{"compound": "Cu3Pt", "space_group": "Pm-3m", "system": "Be_Cu center, 1 of 24 replaced", "method": "MACE-MPA-0 (machine-learned potential)", "ΔE_sub [eV]": -0.58}